r²SCAN, for the best-conducting or the mean polarisation run on Y₂In (P6₃/mmc, #194), wavelength: 633, thickness: 10 (remark: above a zero of ε1 at 1.06 eV that is too damped to count) finished: lowest plasmon energy for the most conductive or the average polarisation = 12.90 eV
r²SCAN, for the best-conducting or the mean polarisation run on Y6AlSi2 (Immm) (remark: above a zero of ε1 at 0.85 eV that is too damped to count) finished: lowest plasmon energy for the most conductive or the average polarisation = 13.45 eV
r²SCAN, for the best-conducting or the mean polarisation run on Tb₃Pt₄Ga₇ (C2/m, #12) (remark: above a zero of ε1 at 3.72 eV that is too damped to count) finished: lowest plasmon energy for the most conductive or the average polarisation = 14.68 eV
r²SCAN, for the best-conducting or the mean polarisation run on Mg₂ZrSn (Fm3̄m, #225) finished: lowest plasmon energy for the most conductive or the average polarisation = 13.82 eV
r²SCAN, for the best-conducting or the mean polarisation run on TiNi₆Ga (P4/mmm, #123) (remark: above a zero of ε1 at 0.39 eV that is too damped to count) finished: lowest plasmon energy for the most conductive or the average polarisation = 13.43 eV
r²SCAN, for the best-conducting or the mean polarisation run on CuSn₄S₈ (F4̄3m, #216) finished: lowest plasmon energy for the most conductive or the average polarisation = 0.91 eV
r²SCAN, for the best-conducting or the mean polarisation run on La2Pd5Ga3 (P-4m2) (remark: above a zero of ε1 at 3.87 eV that is too damped to count) finished: lowest plasmon energy for the most conductive or the average polarisation = 10.96 eV
PBEsol, for the best-conducting or the mean polarisation run on Zr₄Co₂In₅ (P2/m, #10), wavelength: 555, thickness: 200 (remark: above a zero of ε1 at 1.13 eV that is too damped to count) finished: lowest plasmon energy for the most conductive or the average polarisation = 13.73 eV
r²SCAN, for the best-conducting or the mean polarisation run on Zr₄SiC₃ (P6₃/mmc, #194) (remark: above a zero of ε1 at 0.77 eV that is too damped to count) finished: lowest plasmon energy for the most conductive or the average polarisation = 19.76 eV
r²SCAN+rVV10, for the best-conducting or the mean polarisation run on Sc₂O (R3̄m, #166) (remark: above a zero of ε1 at 1.98 eV that is too damped to count) finished: lowest plasmon energy for the most conductive or the average polarisation = 6.13 eV
r²SCAN, for the best-conducting or the mean polarisation run on La₁₁Mg₉Co₄ (Cmmm, #65) finished: lowest plasmon energy for the most conductive or the average polarisation = 11.04 eV
r²SCAN, for the best-conducting or the mean polarisation run on Ca₃ZnAl (Cmcm, #63) finished: lowest plasmon energy for the most conductive or the average polarisation = 11.13 eV